{"compound": "monoclinic O₆SSb₂", "space_group": "#15", "system": "(010)-plane biaxial strain: -0.75%", "method": "DFT (r2SCAN)", "remark": "doubtful: two programs disagree under PBEsol", "lattice constant b [Å]": 4.754, "lattice constant c [Å]": 8.796}
{"compound": "pyrite platinum dinitride", "system": "-0.75% [001] uniaxial strain", "method": "sX-LDA", "theoretical smallest direct gap [eV]": 2.081}
{"compound": "hexagonal B₈Lu₃Sc", "space_group": "#191", "system": "(112̄0) plane strained biaxially by +2%, remaining dimensions unchanged", "method": "MACE-MPA-0 (machine-learned potential)", "energy relative to the unstrained cell [meV/atom]": 12.65, "mean in-plane stress, positive in tension [GPa]": 8.840}
{"compound": "orthorhombic O₄SiSn", "space_group": "#65", "system": "(001)-plane biaxial strain: -3%", "method": "DFT-PBEsol", "energy relative to the unstrained cell [meV/atom]": 25.62, "mean in-plane stress, positive in tension [GPa]": -14.14}